Simulation summary

## gaseous LaCl2(OtBu)⁺, doublet, cation of: (tert-butoxo)dichlorolanthanum
ωB97X-D3(BJ) results
net Hirshfeld charge on the La atom: 1.11 e
Hirshfeld charge per Cl atom: -0.24 e
Hirshfeld charge of the tert-butoxy group: 0.38 e
Hirshfeld spin on La: 0.02
Hirshfeld spin population on each Cl atom: 0.01
Hirshfeld-integrated spin density ρs on the tert-butoxide group: 0.97

## gaseous La(NH2)(NMe2)2⁺, doublet, cation of: amidobis(dimethylamido)lanthanum
ωB97X-D3(BJ) results
net Hirshfeld charge on the La atom: 1.04 e
total Hirshfeld charge of the coordinated NH2 group: -0.24 e
least positive Hirshfeld partial charge on a dimethylamido (NMe2) ligand: -0.12 e
max. Hirshfeld charge per NMe₂ ligand: 0.32 e
Hirshfeld spin on La: 0.01
amido ligand spin population (Hirshfeld): 0.00

## gaseous LaCl3(PMe3)⁻, doublet, anion of: trichloro(trimethylphosphine)lanthanum
ωB97X-D3(BJ) results
net Hirshfeld charge on the La atom: 0.24 e
minimum Hirshfeld atomic charge q(Cl): -0.45 e
most positive Hirshfeld charge on a single Cl atom: -0.40 e
net Hirshfeld charge on the coordinated trimethylphosphine: 0.00 e
Hirshfeld spin on La: 0.80
lowest Hirshfeld atomic spin density among the Cl atoms: 0.01